Simulation summary

## NaB3 (sodium boride) (space group P4/mbm)
the learned potential PET-MAD, at its own relaxed structure and not DFT's results
volume after relaxation with a machine learning potential: 9.71 Å³ per atom
formation energy from a machine learning potential at its own optimized geometries: -0.098 eV/atom
machine-learned force field energy above the hull of competing phases at MLFF-optimised geometries: -9 meV per atom